Sr2PtO4 in #61, elements: metals; DFT (r2SCAN); E_form of the lowest-energy stoichiometric antisite pair 4.85 eV
FeSi-type OsSi in P213, elements: metals; r2SCANh; E_form of the lowest-energy stoichiometric antisite pair 2.22 eV
ZrNiSn in Pnma; DFT (r2SCAN); E_form of the lowest-energy stoichiometric antisite pair 2.17 eV
TiNi2Cd3 in #227, elements: metals; DFT (r2SCAN); E_form of the lowest-energy stoichiometric antisite pair 1.68 eV
In2SbSe2 in #164, elements: metals; r2SCAN+rVV10; E_form of the lowest-energy stoichiometric antisite pair 2.73 eV
Ca3SnO in #194, elements: metals; DFT (r2SCAN); E_form of the lowest-energy stoichiometric antisite pair 6.47 eV
BaCo2Al9 in #191, elements: metals; DFT (r2SCAN); E_form of the lowest-energy stoichiometric antisite pair 3.69 eV
Ba2TaSbP2 in #62, elements: metals; r2SCAN+rVV10; E_form of the lowest-energy stoichiometric antisite pair 2.57 eV
ThNiSn in #216, elements: metals; DFT (r2SCAN) (remark: another defect is cheaper); E_form of the lowest-energy stoichiometric antisite pair 4.38 eV
FeCo2Ni2Zn in #123, elements: metals; DFT (r2SCAN); E_form of the lowest-energy stoichiometric antisite pair 0.13 eV
PX-phase PbTiO3; hybrid DFT (HSE06); E_form of the lowest-energy stoichiometric antisite pair 1.82 eV
KReN2 in #194, elements: metals; DFT (r2SCAN); E_form of the lowest-energy stoichiometric antisite pair 11.87 eV
RaHfS3 in #62, elements: metals; r2SCAN+rVV10; E_form of the lowest-energy stoichiometric antisite pair 5.09 eV
KCuPtS3 in P-31m, elements: metals; DFT (r2SCAN); E_form of the lowest-energy stoichiometric antisite pair 2.43 eV
Cu3SbTe4 in #121; r2SCAN+rVV10 (remark: another defect is cheaper); E_form of the lowest-energy stoichiometric antisite pair 1.23 eV
TiCuSi in #129, elements: metals; DFT (LDA); E_form of the lowest-energy stoichiometric antisite pair 1.74 eV
Sc2NiSi6 in Cmmm, elements: metals; DFT (r2SCAN); E_form of the lowest-energy stoichiometric antisite pair 2.45 eV
CdIn2GeN4 in #121; hybrid DFT (HSE06); E_form of the lowest-energy stoichiometric antisite pair 0.54 eV
Sr3SiN3 in #148, elements: metals; DFT (r2SCAN); E_form of the lowest-energy stoichiometric antisite pair 3.32 eV
Cd2TeSe in #65; hybrid DFT (HSE06) (remark: another defect is cheaper); E_form of the lowest-energy stoichiometric antisite pair 4.37 eV
CsAg2PaTe4 in C2/m, elements: metals; DFT (r2SCAN) (remark: another defect is cheaper); E_form of the lowest-energy stoichiometric antisite pair 2.44 eV
ZnMoN2 in #186, elements: metals; DFT (r2SCAN); E_form of the lowest-energy stoichiometric antisite pair 5.84 eV
SrPoO3 in #148, elements: metals; DFT (r2SCAN); E_form of the lowest-energy stoichiometric antisite pair 0.38 eV
Pr3RhTe4 in I-42d, elements: metals; r2SCAN+rVV10 (remark: another defect is cheaper); E_form of the lowest-energy stoichiometric antisite pair 5.33 eV
Ca2Fe6O11 in #155, elements: metals; r2SCAN+U; E_form of the lowest-energy stoichiometric antisite pair -0.93 eV
Heusler Co2MnSn, elements: metals; DFT (r2SCAN); E_form of the lowest-energy stoichiometric antisite pair 0.79 eV
YPd in Pnma; DFT (r2SCAN) (remark: another defect is cheaper); E_form of the lowest-energy stoichiometric antisite pair 2.97 eV
Zr4InN in P2/m; DFT (r2SCAN); E_form of the lowest-energy stoichiometric antisite pair 0.93 eV
YbAgSn in P-6m2; DFT (r2SCAN); E_form of the lowest-energy stoichiometric antisite pair 1.19 eV
MoIr2 in Cmcm, elements: metals; DFT (r2SCAN); E_form of the lowest-energy stoichiometric antisite pair 0.17 eV
hexagonal Mg2Ni, elements: metals; DFT (r2SCAN); E_form of the lowest-energy stoichiometric antisite pair 1.48 eV
LiSiB in P63mc; DFT (r2SCAN); E_form of the lowest-energy stoichiometric antisite pair 1.51 eV